Compound; Space group; Case; Functional; Remark; Quadrupole coupling eQVzz/h of ⁹¹Zr [MHz]
HfZrO4; Pc; F on O's site next to F on O's site, polar orthorhombic phase, Hf and Zr in alternate (001) planes, charge -1, spin 1/2, on the O site with 1 Hf and 2 Zr at a mean 2.11 Å and the O site with 1 Hf and 2 Zr at a mean 2.11 Å, about C1 symmetry, nucleus: Zr with 6 O at 2.09 to 2.55 Å and 1 F at 2.14 Å, 3.31 Å from the atom with the most spin; r2SCAN on HSE06 geometries; "not checked against measurements; this charge is never the stable one"; 36.1
monoclinic ZrO2; P21/c; Ge on Zr's site next to Nb on Zr's site, charge -2, spin 1/2, about C1 symmetry, nucleus: Zr with 7 O at 2.05 to 2.28 Å, 3.42 Å from the atom with the most spin; PBEsol on HSE06 geometries; not checked against measurements; -22.0